MACE-MPA-0 (machine-learned potential) run on monoclinic Zn₂Pt₄SiGe [#6] finished: ΔE_mix vs. P21/m Pt₂ZnSi and P21/m Pt₂ZnGe = 9.185 meV atom⁻¹